According to r²SCAN, Cs5AuSOSe (P4mm) (remark: doubtful: the cell and its end members may not have kept one structure) has an energy of mixing from Cs5AuO2Se and Cs5AuS2Se in the P4/mmm structure of -5.625 meV/atom.